compound, system, theory, remark, apparent activation energy relative to the gas-phase reactant [eV]
the reaction CH3CH2I* → CH2CH2I* + H* on Ru(0001) precovered with 1.9 (Cp) per nm², 1.59 nm² cell, r2SCAN+rVV10//rev-vdW-DF2, the same calculation in rev-vdW-DF2 missed its lab check on clean surfaces' barriers; any barrier to entering the layer is left out; the saddle is mainly another motion than the bond's breaking; a reactant or product has no intact minimum; further bonds break past the saddle, -1.29